Simulation summary

W2Mo (space group Fmmm) (+1.5% uniaxial strain along [010]) was studied in DFT (PBEsol), where its volume equals 16 Å³ per atom.
K2PtC2 (space group P-3m1) (+1.8% shear, axes [11-20] and [1-100]) was studied in DFT (PBE), where its lowest optical phonon at the zone centre (negative if imaginary) equals 51.74 cm⁻¹.
Within HSE06@PBE, 3C-carborundum (space group F-43m) is found to have a theoretical band gap of 2.3 eV. As measured, SiC (F-43m) has a band gap of 2.42 eV (zincblende, 300 K, indirect).
Within DFT-LDA, Pd2InAs (space group Pmn2_1) is found to have a density of states within about 0.2 eV of the Fermi level of 0.277 states/eV per atom.
Within DFT-LDA, Ti2GeO2 (space group I-4m2) is found to have a volume of 15 Å³ per atom.
Within DFT (PBEsol), Co3Ni3PdZn (space group P4mm) (-1% biaxial strain in the (110) plane) is found to have a lattice constant a of 2.540 Å, a lattice constant c of 13.87 Å, a density of 9.740 g/cm³, a mean distance to the nearest neighbour of 2.445 Å, a shortest distance from Co to its first shell of neighbours of 2.399 Å and a longest distance from Co to its first shell of neighbours of 2.613 Å.
Within DFT (PBE), Ge2SiN4 (space group Cc) ((010) in-plane biaxial strain of -4.5%) is found to have a mean electron effective mass of 0.34 electron masses.
red mercury diiodide ((001) in-plane biaxial strain of +2.4%) was studied in PBE+D3(BJ), where its energy relative to the unstrained cell equals 2.546 meV/atom and its mean in-plane stress, positive in tension equals 0.419 GPa.
ordered W0.5Mo0.5CO (space group Cm) (+1% [010] uniaxial strain) was studied in PBE+D3(BJ), where its theoretical band gap equals 0.0 eV.
Ga4PAs2Sb (space group P1) was studied in PBE+D3 (remark: doubtful: so small a gap may close between the k-points), where its theoretical band gap equals 0.0 eV.
Within PET-OMAD-S (machine-learned potential), bcc palladium is found to have an energy relative to the fcc structure of 57.85 meV/atom.
A two-dimensional structure of ordered Mo0.25W0.75Se2 was studied in HSE06@PBE, where its ionization potential equals 5.3 eV.
Within DFT (r2SCAN), L12 AuAg3 (space group Pm-3m) is found to have a formation energy of -0.1 eV per atom.
Within DFT (PBEsol), LiAg2Cd (space group Fm-3m) (remark: without LO-TO splitting) is found to have a highest zone-center phonon frequency of 311 cm⁻¹.
CoWP (space group Pnma) (ε = +1% along [010], all other strain components zero) was studied in DFT (r2SCAN), where its density of states within about 0.4 eV of the Fermi level equals 0.549 states/eV per atom, its energy relative to the unstrained cell equals 1.361 meV/atom and its uniaxial stress, positive in tension equals 3.811 GPa.
GeSSe (space group P3m1) was studied in DFT (r2SCAN) (remark: doubtful: it includes the strain energy of another functional's geometry), where its formation energy equals -0.2 eV per atom.
wolframite-type ferrous tungstate (-2% [001] uniaxial strain) was studied in DFT (PBEsol), where its longest distance from W to its first shell of neighbours equals 2.106 Å and its mean transverse strain equals 0.633 %.
Within DFT (PBE), Ni4AgCuSn2 (space group R-3m) is found to have a volume of 14 Å³ per atom.
Within rVV10, a two-dimensional structure of ordered Sn0.5Ge0.5S0.25Se0.75 is found to have a theoretical band gap of 0.8 eV.
magnesium monosulfide (MgS) (space group P6_3mc) ((11-20) in-plane biaxial strain of -1.5%) was studied in DFT (PBEsol), where its theoretical smallest direct gap equals 3.305 eV.
cubic perovskite KMgF3 (space group Pm-3m) (-0.5% biaxial strain in the (110) plane) was studied in RPBE, where its theoretical smallest direct gap equals 7.244 eV.
Rb2CaNiF6 (space group R-3m) was studied in PBE+U, where its net magnetic moment equals 0.2 μB per atom.
CoRu2Si6 (space group P-3m1) was studied in DFT (PBE), where its volume equals 14 Å³ per atom.
cubic strontium titanium oxide was studied in r2SCANh, where its theoretical smallest direct gap equals 3.306 eV. Experimentally, SrTiO3 (Pm-3m) has a smallest direct gap of 3.75 eV (cubic perovskite).
Within WC, ordered BaHf0.5Zr0.5O3 (space group P4/mmm) is found to have a formation energy of -3.5 eV per atom.
ordered Zn0.25Cd0.75Se (space group P-43m) was studied in Stillinger-Weber (force field), where its volume equals 26 Å³ per atom.
A sheet of MoW3S2Se6 (-1.5% biaxial strain in its plane) was studied in HSE06@PBE (remark: doubtful), where its ionization potential equals 5.2 eV.
TaPtSe4 (space group C2/c) was studied in LAK, where its density of states within about 0.4 eV of the Fermi level equals 0.486 states/eV per atom.
orthorhombic dibarium silicate was studied in DFT (PBE), where its mean electron effective mass equals 0.69 electron masses.
Hf2VC3 (space group P21/m) was studied in DFT (PBEsol), where its density of states within about 0.4 eV of the Fermi level equals 0.329 states/eV per atom and its energy relative to the P2/m order equals -33.22 meV/atom.
Within WC, In2GaP2As (space group Imm2) (-0.75% biaxial strain in the (001) plane) is found to have a volume of 24 Å³ per atom.
MgGeN2 (space group R-3m) (on the lattice of MgSnN2) was studied in WC, where its shear modulus (Hill average) equals 72.22 GPa, its Young's modulus (Hill average) equals 167.3 GPa, its elastic constant C11 equals 209.6 GPa, its elastic constant C12 equals 48.04 GPa and its elastic constant C13 equals -8.68 GPa.